Calculated properties

compound & case & method & remark & result \\
\hline
(111) face of bare iridium & ordered monolayer of the carboxylic acid C3H6O2 (R-COOH → RCOO* + ½ H2, R = ethyl) & r²SCAN+rVV10 on rev-vdW-DF2 geometries & not checked against measurements; a thicker slab probably binds a little more strongly; a small difference, which magnifies errors & reaction energy ΔE$_{r}$ per molecule inserted into the monolayer (from 3.93 to 4.49 molecules/nm², negative if downhill) -1.9 eV; reaction energy ΔE$_{r}$ per molecule inserted into the monolayer (from 4.49 to 5.24 molecules/nm², negative if downhill) -1.0 eV \\
clean rutile GeO$_{2}$(110) slab & ordered monolayer of the alcohol C10H5F17O (R-OH → RO* + H*, R = 1H,1H,2H,2H-perfluorodecyl, H* on a surface anion) & optB88-vdW on rev-vdW-DF2 geometries & not checked against measurements; sensitive to the slab's thickness; a small difference, which magnifies errors & reaction energy ΔE$_{r}$ per molecule inserted into the monolayer (from 2.24 to 2.80 molecules/nm², negative if downhill) -3.0 eV \\
bare Re(0001) & ordered monolayer of the amine C4H11N (R-NH2 → RNH2*, R = butyl) & BEEF-vdW on rev-vdW-DF2 geometries & not checked against measurements; a small difference, which magnifies errors & reaction energy ΔE$_{r}$ per molecule inserted into the monolayer (from 3.81 to 4.36 molecules/nm², negative if downhill) -0.8 eV; reaction energy ΔE$_{r}$ per molecule inserted into the monolayer (from 4.36 to 5.08 molecules/nm², negative if downhill) -0.2 eV \\
hydroxylated wurtzite ZnO(0001), with 5.6 bridging OH per nm² & ordered monolayer of the aminosilane C14H16F17NSi (O-H* + R-SiMe2(NMe2) → O-SiMe2R* + HNMe2, R = 1H,1H,2H,2H-perfluorodecyl) & BEEF-vdW on rev-vdW-DF2 geometries & not checked against measurements; the polar slab has an unscreened field; a small difference, which magnifies errors & reaction energy ΔE$_{r}$ per molecule inserted into the monolayer (from 2.22 to 2.77 molecules/nm², negative if downhill) -2.0 eV \\
bare m-ZrO$_{2}$($\bar{1}$11) surface & ordered monolayer of the sulfonic acid C10H5F17O3S (R-SO3H → RSO3* + H*, R = 1H,1H,2H,2H-perfluorodecyl, H* on a surface anion) & optB88-vdW on rev-vdW-DF2 geometries & not checked against measurements; a small difference, which magnifies errors & reaction energy ΔE$_{r}$ per molecule inserted into the monolayer (from 2.25 to 3.38 molecules/nm², negative if downhill) -3.4 eV \\
bare Cu(100) & ordered monolayer of the carboxylic acid C12H25NO2 (R-COOH → RCOO* + ½ H2, R = 11-aminoundecyl) & r²SCAN+rVV10 on rev-vdW-DF2 geometries & not checked against measurements; a small difference, which magnifies errors & reaction energy ΔE$_{r}$ per molecule inserted into the monolayer (from 3.94 to 4.51 molecules/nm², negative if downhill) -1.7 eV; reaction energy ΔE$_{r}$ per molecule inserted into the monolayer (from 4.51 to 5.26 molecules/nm², negative if downhill) -2.7 eV \\
clean rutile SnO$_{2}$(110) slab & ordered monolayer of the amine C8H19N (R-NH2 → RNH2*, R = octyl) & r²SCAN+rVV10 on rev-vdW-DF2 geometries & not checked against measurements; sensitive to the slab's thickness; a small difference, which magnifies errors & reaction energy ΔE$_{r}$ per molecule inserted into the monolayer (from 2.33 to 3.11 molecules/nm², negative if downhill) -1.9 eV \\
(111) face of bare aluminum & ordered monolayer of the phosphonic acid C6H2F5O3P (R-PO(OH)2 → RPO3H* + ½ H2, R = pentafluorophenyl) & BEEF-vdW on rev-vdW-DF2 geometries & not checked against measurements; a thicker slab binds a little more weakly; a small difference, which magnifies errors & reaction energy ΔE$_{r}$ per molecule inserted into the monolayer (from 2.90 to 3.63 molecules/nm², negative if downhill) -2.8 eV; reaction energy ΔE$_{r}$ per molecule inserted into the monolayer (from 3.63 to 4.15 molecules/nm², negative if downhill) -1.6 eV \\
bare Au(111) & ordered monolayer of C6H6O (R-OH → RO* + ½ H2, R = phenyl) & BEEF-vdW on rev-vdW-DF2 geometries & not checked against measurements; without the herringbone reconstruction; a small difference, which magnifies errors & reaction energy ΔE$_{r}$ per molecule inserted into the monolayer (from 3.43 to 3.92 molecules/nm², negative if downhill) -0.4 eV; reaction energy ΔE$_{r}$ per molecule inserted into the monolayer (from 3.92 to 4.58 molecules/nm², negative if downhill) 0.6 eV \\
unmodified AlN (10$\bar{1}$0) surface & ordered monolayer of the amine C4H11N (R-NH2 → RNH2*, R = butyl) & rev-vdW-DF2 & not checked against measurements; a small difference, which magnifies errors; at one density or more, protons moved, so the layer isn't quite the equation's product & reaction energy ΔE$_{r}$ per molecule inserted into the monolayer (from 2.59 to 3.24 molecules/nm², negative if downhill) -2.2 eV; reaction energy ΔE$_{r}$ per molecule inserted into the monolayer (from 3.24 to 4.32 molecules/nm², negative if downhill) -2.5 eV \\
unmodified MgO (100) surface & ordered monolayer of the sulfonic acid C12H26O3S (R-SO3H → RSO3* + H*, R = dodecyl, H* on a surface anion) & r²SCAN+rVV10 on rev-vdW-DF2 geometries & not checked against measurements; a small difference, which magnifies errors & reaction energy ΔE$_{r}$ per molecule inserted into the monolayer (from 3.25 to 3.79 molecules/nm², negative if downhill) -1.5 eV; reaction energy ΔE$_{r}$ per molecule inserted into the monolayer (from 3.79 to 4.55 molecules/nm², negative if downhill) -4.6 eV \\